displacement of H2O from [Fe(NH3)(H2O)5]³⁺ by NH3 to form [Fe(NH3)2(H2O)4]³⁺ in aqueous solution by r²SCAN-D4/SMD//B3LYP-D4 with no outer waters (remark: the same calculation in ωB97M-V/SMD missed its lab check; the method's mean absolute error on like measurements is 8.8 log units) -> log10 of the binding constant at 25 °C 5.8
In-Ga-Zn oxide (amorphous, 1:1:2 metal atomic ratio), Zn atom (bonded to 4 O; 2.82 Å from the defect) at interstitial H (charge -1; as a hydroxyl; nearest metals In at 2.5 Å, In at 2.6 Å, In at 2.8 Å, Zn at 2.8 Å and Ga at 3.0 Å) by r2SCAN meta-GGA (remark: not checked against measurements; a learned potential made the glass; metals trap two of the electrons, and in HSE06 such forms are almost never as stable as charge +1; includes a lasting rearrangement of the glass; without the cell's charged background, about 0.2 eV higher per unit of positive charge; with the core hole its sign may differ) -> initial-state Zn 1s binding-energy shift (relative to its element's mean in the defect-free film) -0.13 eV, initial-state Zn 1s binding-energy shift (relative to the same atom without the defect) -0.21 eV
gas-phase dissociation B(O)Me → BMe + O by r²SCAN-D4//ωB97X-D3(BJ) (remark: not checked against measurements) -> bond dissociation energy at 0 K 9.45 eV
the gas-phase reaction AlCl2(NHMe) → AlHCl2 + HN=CH2 by PBE0-D3(BJ) (remark: not checked against measurements) -> reaction enthalpy at 298 K 208.8 kJ/mol, reaction entropy at 298 K and 1 bar 155 J/(mol K)
bare amorphous InGaZnO4 substrate, C atom (bonded to 3 H and C; 0.2 Å above the adsorbate-free surface's top heavy atom; one of 2 alike) of intact adsorbed InEt3, θ = 0.86 nm⁻² by HSE06 ΔSCF on r²SCAN+rVV10 geometries (remark: not checked against measurements; one small patch, and a learned potential made the glass; at best metastable, as a reacted form is lower) -> core-level C 1s binding-energy shift (relative to C bonded to 3 H and C in gaseous InEt3) -0.07 eV
reaction Co(Me-amd)2(g) + 2 SiH4(g) → CoSi2(s) + HMe-amd(g) + CH3NCNCH3(g) + 1/2 C2H4(g) + 4 H2(g), HMe-amd: N,N'-dimethylacetamidine, Me-amd: N,N'-dimethylacetamidinate by RPBE//rev-vdW-DF2 (remark: this method missed its lab check, putting depositions too far uphill) -> electronic reaction energy -1.26 eV, reaction free energy with each gas at 1 bar (200 °C) -3.38 eV, reaction free energy with each gas at 1 bar (300 °C) -3.78 eV, reaction free energy with each gas at 1 bar (400 °C) -4.19 eV
reaction [RuCl2(CO)3]2(g) + 5/2 Si2H6(g) → Ru2Si3(s) + 2 SiCl2(g) + 6 CO(g) + 15/2 H2(g) by ωB97M(2) with measured sublimation enthalpies and rev-vdW-DF2's formation energy of the solid (remark: the same calculation in ωB97M-V missed its lab check) -> reaction enthalpy at 298 K 0.89 eV
hydroxylated (-111) surface of monoclinic HfO2 with 2.3 terminal OH/nm² and 2.3 bridging OH/nm², gain peak (mostly the antisymmetric C-F stretch of CF bonded to C and two F; the higher in wavenumber of 2 such) in the infrared difference spectrum (after less before, reacting groups only, field normal to the surface, 20 cm-1 line width) of the step OH* + CF3COOH → O2CCF3* + H2O, 1.3 nm² supercell by r²SCAN+rVV10 (remark: not checked against measurements; the product may have lower forms) -> infrared intensity gained (per cell, as that of one line of the same height) 140 km/mol
gas-phase electron-impact dissociative ionization CHF2Br + e⁻ → F⁺ + CHFBr + 2e⁻ by ωB97M-V//ωB97X-D3(BJ) -> thermochemical threshold energy at 0 K 22.49 eV
dissociation of adsorbed Al(CH3)3I into adsorbed Al(CH3)3 and I on Mo(110) by harmonic transition-state theory on r²SCAN+rVV10//rev-vdW-DF2 (remark: the same calculation in rev-vdW-DF2 missed its lab check on barriers; further bonds break past the saddle) -> log10 of the backward rate constant in s⁻¹ (300 °C, per site at unit coverages) 2.4
acid hydrolysis of the Si–N bond in the silicon nitride cluster model Si(NH2)2(OH)-NH2 by H3O⁺ in aqueous solution, with 3 extra explicit water molecules and 1 M etchant, via an associative route by ωB97M-V/SMD//B3LYP-D4 (remark: this method missed its lab check; a structure keeps a stray imaginary mode) -> Gibbs energy of the first intermediate relative to the separated reactants (adduct, 25 °C) -24.6 kJ/mol
Mg-substituted rutile TiO2 (8-f.u. supercell, 1 Mg_Ti, 1 oxygen vacancy), (110) film strained to lattice-match RuO2, minimum-energy configuration among those sampled, P1 space group by r²SCAN+rVV10 (remark: not checked against measurements; for one orientation of the dopants) -> effective coordination number of Ti 5.3, largest displacement of Ti from its ideal site 0.40 Å, largest displacement of O from its ideal site 0.20 Å
aqueous Si(OH)F2-OSiH3 + HF2⁻ reaction (Si–O cleavage, SiO2 cluster model), 3 additional explicit waters, etchant concentration 1 mol/L, associative mechanism, alternative to the lowest-energy path located by DLPNO-CCSD(T)/CBS//B3LYP-D4 plus ωB97M-V/SMD solvation (remark: this method missed its lab check) -> Gibbs energy barrier at 25 °C (largest rise from the reactants or any minimum reached first) 43.3 kJ/mol
h-BN-like Al0.67Sc0.33N with 2.08% Lu substitution on the cation sublattice, layers constrained to be planar, fully relaxed, single Al31Sc16LuN48 SQS by HSE06 on r²SCAN+rVV10 geometries (remark: this method missed its lab check) -> calculated band gap (counting any defect levels) 2.6 eV
F_S point defect in suspended monolayer 1T-ZrS2 by HSE06 hybrid DFT (remark: depends on the cell's size; a lower bound, as the guest's own compounds aren't counted; not checked against measurements) -> formation energy when neutral (Zr-rich, with F from F2 gas) -4.60 eV, formation energy when neutral (S-rich, with F from F2 gas) -1.96 eV
Ti(HCl)(NH2)CpCl adsorbed on N/Ti-terminated TiN(100) by r²SCAN+rVV10//rev-vdW-DF2 (remark: the same calculation in rev-vdW-DF2 missed its lab check; close to its periodic image, so may depend on the cell's size; some starts fell apart, so it may be short-lived) -> formation energy (against Ti(s), CH4(g), HCl(g), NH3(g) and H2(g)) 1.48 eV
cubic BN, Co_{B} by G0W0@r²SCAN + r²SCAN relaxation energies (remark: less sure for a partly filled d or f shell; the host's gap may be too narrow; not converged with the cell's size; not checked against measurements) -> transition level above valence band (+2/+1) 0.72 eV
In-Ga-Zn oxide (amorphous, 2:2:1 metal atomic ratio), O atom (bonded to 2 Ga and 2 Zn at 1.89 to 2.17 Å), quenched, defect-free, sample ID 6 by LAK on r²SCAN geometries (remark: such values missed their lab check; a learned potential made the glass) -> quadrupole coupling C_Q of ¹⁷O 3.97 MHz
gas-phase reaction TaCl4(OMe) → TaCl4 + OMe by r²SCAN-D4//PBE0-D3(BJ) (remark: not checked against measurements) -> bond dissociation enthalpy at 298 K 379.1 kJ/mol
α-cristobalite SiO2(101) with 4.9 single Si-OH groups per nm², reaction O-Hf(NEtMe)3* → O-Hf(NEtMe)(NMeCHMe)* + HNEtMe (hydrogen transfer between ligands; following O-H* + Hf(NEtMe)4 → O-Hf(NEtMe)3* + HNEtMe; the grafted Hf is bonded to one O and one OH of the surface), surface cell area 1.63 nm² by transition-state theory on r²SCAN+rVV10 (remark: not checked against measurements; the products lie above the transition state) -> log10 of the rate constant of crossing the barrier in s⁻¹ (100 °C) -4.6, log10 of the rate constant of crossing the barrier in s⁻¹ (200 °C) -0.9, log10 of the rate constant of crossing the barrier in s⁻¹ (300 °C) 1.6, log10 of the rate constant of crossing the barrier in s⁻¹ (400 °C) 3.3
clean TiN(100) versus NH2/NH-terminated amorphous Si3N4 (4.3 and 4.3 nm⁻², respectively), initial uptake of RuO4 after the inhibitor N,N-dimethylaniline (100 Pa; a full layer wherever it stays), gas-phase precursor at a pressure of 10 Pa by transition-state theory on rev-vdW-DF2//r²SCAN+rVV10 (no better than guessing on published processes) (remark: this method missed its lab check on sticking probabilities; first steps on ideal surfaces, not a film's selectivity; one patch of a glass that a learned potential made; the slab has a lower form; this approach missed its lab check on selectivity) -> log10 of the uptake rate on TiN(100) over that on Si3N4 (150 °C) 9.5, log10 of the uptake rate on TiN(100) over that on Si3N4 (250 °C) 9.0
reaction Ti(N(CH3)2)3(Cp)* → Ti(N(CH3)2)3* + (Cp)* on Al-terminated Al3Ti(110) by r²SCAN+rVV10//rev-vdW-DF2 (remark: the same calculation in rev-vdW-DF2 missed its lab check; the barrier may be too low, as DFT didn't follow the whole path; DFT didn't follow the whole path) -> activation barrier from the adsorbed reactant 1.23 eV, energy of the transition state relative to the gas-phase reactant 0.03 eV
WC (P-6m2), V_W–O complex, O adjacent to 5 W and 1 C, with off-site displacement of host C by r2SCAN meta-GGA (remark: not checked against measurements) -> binding energy of interstitial O to the vacancy (positive if they attract, without zero-point energy) 4.29 eV, binding energy of interstitial O to the vacancy (positive if they attract, with zero-point energy) 4.34 eV
Ce-alloyed polar Pca2₁ ZrO2 with Ce on 25% of cation sites, fully relaxed, single Zr24Ce8O64 SQS by DFT (PBEsol) (remark: the polar phase is strongly distorted) -> mean static permittivity (at fixed strain) 41.4, static permittivity along the long axis a (at fixed strain) 27.3, static permittivity along b (at fixed strain) 34.8, static permittivity along the polar axis c (at fixed strain) 62.2
the gas-phase dissociative ionization e⁻ + Fe(acac) → Fe⁺ + acac + 2 e⁻, acac: acetylacetonato by ωB97M-V//ωB97X-D3(BJ) (remark: not checked against measurements; a ground state's spin is unsure) -> thermochemical threshold energy at 0 K 11.29 eV
Ti(0001) with 0.8 Cl per nm² on its terrace, etch step *TiCl + *Cl → TiCl2(g) (the Ti is an adatom, and takes Cl from the terrace), 1.19 nm² cell by r²SCAN+rVV10 (remark: not checked against measurements; r2SCAN+rVV10's magnetism here may be an artefact; the open-shell product is less sure; the saddle may be that of another motion) -> overall barrier (largest rise from any state to a later one, desorption included) 4.69 eV
gas-phase reaction AlH(N(CH3)2)2 → AlH(N(CH3)2) + N(CH3)2 by r²SCAN+rVV10//PBE0-D3(BJ) (remark: not checked against measurements) -> reaction enthalpy at 298 K 351.9 kJ/mol
gas-phase dissociative ionization e⁻ + SrMe2 → SrMe⁺ + CH3 + 2 e⁻ by r²SCAN-D4//ωB97X-D3(BJ) (remark: not checked against measurements) -> thermochemical threshold energy at 0 K 6.90 eV
clean C54-TiSi2(001), Ru atom (bonded to 4 O, and to Si of the surface) of intact adsorbed RuO4, θ = 0.64 nm⁻² by RPBE ΔSCF on r²SCAN+rVV10 geometries (remark: its lab check passed, but had no case like this; the thin slab distorts; the surface is metastable, as it has a lower form; partly dissociated, with a bond stretched by over 18%; its calibration, in a metal, may not carry over; at best metastable, as a reacted form is lower; a bond of the surface opens; less sure for a transition metal in a compound) -> core-level Ru 3d5/2 binding energy (from the Fermi level, calibrated to one measured line) 279.80 eV
t-ZrO2, Si_{O} by DD-RSH-CAM (remark: this charge state isn't settled) -> distance from the Si atom to its nearest neighbour, O (charge +6) 1.72 Å, displacement of the Si atom from the lattice site (charge +6) 2.52 Å, distance from the Si atom to its nearest neighbour, O (charge +4) 1.66 Å, displacement of the Si atom from the lattice site (charge +4) 1.85 Å, distance from the Si atom to its nearest neighbour, Zr (charge -2) 2.45 Å, displacement of the Si atom from the lattice site (charge -2) 0.58 Å
surface reaction SiFI* → SiI* + F* on the Si-terminated PtSi(011) surface (axes b < a < c) by rev-vdW-DF2 (remark: not checked against measurements) -> reaction energy (each species adsorbed separately) -0.48 eV
gas-phase reaction Si(OCH3)3(CH2CH2CH3) + Si(O)(OSiH3)3 → Si(OCH2)(OCH3)2(CH2CH2CH3) + Si(OH)(OSiH3)3, second reactant: a molecular model of a non-bridging oxygen, which is an Si-O radical; surface modeled: silica by PW6B95-D3(BJ)//ωB97X-D3(BJ) (remark: not checked against measurements) -> reaction enthalpy at 298 K -103.8 kJ/mol